Simulation summary

We ran r2SCAN on Ba3AgCdS3F3(101) [Pmmn, #59] and found that its γ_surf is 0.64 J m⁻².
We ran r2SCAN on the (210) surface of Ti5Si4 [P41212] and found that its γ_surf is 2.13 J m⁻².
We ran r2SCAN on Zr7SnO16(101) [P-1, #2] and found that its γ_surf is 1.32 J m⁻².
We ran r2SCAN on Zr5Ga3 [P63/mcm, #193] and found that its highest magnetic moment on any atom is 0.24 Bohr magnetons, its magnetic polarization J is 0.09 T, its absolute DOS spin polarization at E_F is 13 % and its lowest energy among non-FM spin configurations, referenced to FM is 5 meV per magnetic atom.
When SnCl4·3H2O [P21/c, #14] is calculated with r2SCAN+rVV10, the B_0 is 14 GPa.
When the neutral point defect v_S in SrCu2ThS4 [P2/m, #10] (S-rich) is calculated with r2SCAN, the defect formation energy is 4.14 eV.
We ran r2SCAN on LuYCu2O4 [R-3m, #166] and found that its vertical energy spacing from the valence band edge to the next band below is 0.02 eV.
When Al2TaVN4 [Pmmn] is calculated with r2SCAN, the modulus of rigidity (G) is 254 GPa and the Young's modulus E is 598 GPa.
We ran r2SCAN on LuCoSi [Pnma, #62] and found that its net spin moment is 0.00 μ_B/atom.
When SrMg23O24 [Fmmm, #69] is calculated with HSE06, the ΔH_f is -2.74 eV atom⁻¹.
When Sc3C2(10-1) [C2/m, #12] is calculated with r2SCAN, the workfunction is 2.91 eV.
When Al2Te3 [P61] is calculated with r2SCAN, the volume per atom is 32.4 Å³/atom.
We ran r2SCAN on CsNiPd3Te2 [Amm2, #38] and found that its ΔH_f is -0.42 eV atom⁻¹.
When Li11Mg2Ga5Al6O24 [P1, #1] is calculated with r2SCAN, the ΔH_f is -2.63 eV atom⁻¹.
When W9C4(11-23) [R32, #155] is calculated with r2SCAN, the γ_surf is 3.09 J m⁻².
We ran r2SCAN on Y3Pt4Al7(20-3) [C2/m, #12] and found that its γ_surf is 1.46 J m⁻².